Simulation summary

uncovered, distorted (100) face of TaN in its cubic phase, B atom (bonded to 3 F, and to N of the surface) of intact adsorbed BF3, coverage 0.65 × 10¹⁴ cm⁻² / PBEsol ΔSCF on r2SCAN+rVV10 geometries (remark: its lab check passed, but had no case like this; the thin slab distorts; the surface is metastable, as it has a lower form; the slab is probably too thin, so it may be 0.4 eV off) / B 1s BE (vs. EF, one-point calibration to experiment): 194.21 eV
amorphous Si3N4 with 4.3 F and 4.3 NH per nm², B atom (bonded to 3 Cl, and to N of the surface) of intact adsorbed BCl3, coverage 0.86 per nm² / HSE06 ΔSCF on r2SCAN+rVV10 geometries (remark: its lab check passed, but had no case like this; one small patch, and a learned potential made the glass; the surface is metastable, as it has a lower form) / EB(B 1s) (adsorbate-free surface E_vac = 0, calibrated to one experimental line): 197.08 eV
germanium (100) surface (2×1) whose dimers each carry one hydrogen atom and one OH group, with all the groups on the same side of the row, B atom (in BCl2; bonded to 2 Cl, and to O of the surface) of reacted BCl3 (split into BCl2HO (with OH from the slab, with no bond to the surface) and Cl (on Ge)), coverage 0.78 × 10¹⁴ cm⁻² / HSE06 ΔSCF on r2SCAN+rVV10 geometries (remark: its lab check passed, but had no case like this; other products may be lower; less sure, as electrons probably drifted into a level that the hole pulls down) / EB(B 1s) (adsorbate-free surface E_vac = 0, calibrated to one experimental line): 197.45 eV
fluorinated wurtzite-phase ZnO(10-10) carrying 11.9 F/nm², B atom (in BCl2; bonded to 2 Cl, and to O of the surface) of reacted BCl3 (split into BCl2 (on O) and Cl (on Zn)), coverage 0.75 × 10¹⁴ cm⁻² / r2SCAN ΔSCF on r2SCAN+rVV10 geometries (remark: its lab check passed, but had no case like this; the surface is metastable, as it has a lower form; other products may be lower) / EB(B 1s) (adsorbate-free surface E_vac = 0, calibrated to one experimental line): 199.52 eV